## fluorinated m-HfO2(001) with 7.6 bridging F/nm², surface Hf atom (bonded to 4 O and 2 F, and to N of the adsorbate; 0.9 Å below the adsorbate-free surface's top heavy atom; one of 2 alike) beside intact adsorbed Hf(NMe2)4, coverage 0.95 × 10¹⁴ cm⁻²
r²SCAN ΔSCF on r²SCAN+rVV10 geometries results
remark: its lab check passed, but had no case like this; one of several forms of this termination; the surface is metastable, as it has a lower form; less sure for a transition metal in a compound
Hf 4f7/2 chemical shift referenced to the substrate's own Hf 4f7/2 line: -0.09 eV
ΔBE_initial(Hf 4f7/2) vs. substrate peak: -0.20 eV
Hf 4f7/2 final-state shift vs. the substrate line: 0.11 eV